[DFT-r2SCAN] Rh4TaHfB4 (P1): magnetization M = 0.00 μB/atom
[DFT-HSE06] Br2N2H6 (R-3m): calculated band-gap energy = 3.49 eV
[DFT-r2SCAN] lanthanum oxide (R-3c): magnetization M = 0.00 μB/atom
[DFT-PBE] Al3NiDy3Si2 (P-62m): formation energy per atom = -0.72 eV atom⁻¹
[DFT-HSE06] AlBa3S4I (Ima2): calculated band-gap energy = 3.32 eV
[the Bethe-Salpeter equation (on r2SCAN's bands)] Li2SiF6 (P-31m): BSE binding energy of the lowest singlet exciton = 2.290 eV, first bright exciton energy above S1 = 312 meV, total oscillator strength density of the lowest-lying bright exciton = 5.08 per nm³, polarization-maximized oscillator strength of the lowest bright excitonic transition = 15.2 per nm³, exciton singlet–triplet splitting = 421.6 meV
[r2SCAN+rVV10] GdO(OH) (P63mc): formation energy per atom = -2.67 eV atom⁻¹
[DFT-r2SCAN] Ti2ZnB2 (P-6m2): shear modulus = 41 GPa, Young's modulus E = 113 GPa
[DFT-r2SCAN] SnTlAs2 (P3m1): shear modulus = 8 GPa, Young's modulus E = 22 GPa
[r2SCAN+U fit to orders, mean field] bismuth cobaltite (Pbcm), transition: Néel: Néel temperature in the mean-field approximation from a fit to the energies of magnetic configurations = 605 K
[DFT-r2SCAN] TaIr7 (P4/mmm): ρ = 21.78 g cm⁻³, cohesive energy per atom = 7.54 eV atom⁻¹, total density of states (TDOS) at EF = 0.80 per eV per atom
[DFT-PBE] Cd2HgI6 (F222): atomic volume = 82.5 Å3/atom
[DFT-r2SCAN] CoMnO5P (C2/c): site magnetic moment (max.) = 3.27 μB, saturation magnetisation μ_0M_s = 0.00 T, energy gain of the FM state over the most stable alternative spin configuration = -4 meV per magnetic atom
[DFT-HSE06] NbSe2Br2 (P-1): calculated smallest direct band-gap energy Eg,dir = 1.95 eV
[r2SCAN+D4] P4S6I2 (P1): atomic volume = 30.6 Å3/atom
[DFT-r2SCAN] Y2B3C2 (Cmmm): ρ = 4.59 g cm⁻³, decomposition energy (negative if stable) = 3 meV atom⁻¹, cohesive energy per atom = 6.61 eV atom⁻¹, total density of states (TDOS) at EF = 0.295 per eV per atom